Simulation summary

- B1 MgO, niobium dopant on a magnesium site, charge +1, spin 1, about D4h symmetry, nucleus: Nb with 6 O at 2.11 to 2.18 Å, part of the defect and with the most spin: PBEsol on HSE06 geometries (remark: transition-metal guests' couplings missed their lab check; the orbital term is left out, and may be large) axial part (A∥ − A_iso)/2 of the niobium-93 hyperfine tensor 47.4 MHz
- 3C-GaP, niobium dopant on a gallium site, charge +1, spin 1/2, about D2d symmetry, nucleus: Nb with 4 P at 2.42 Å, part of the defect and with the most spin: DFT-HSE06 (remark: transition-metal guests' couplings missed their lab check; the orbital term is left out, and may be large) axial part (A∥ − A_iso)/2 of the niobium-93 hyperfine tensor -71.2 MHz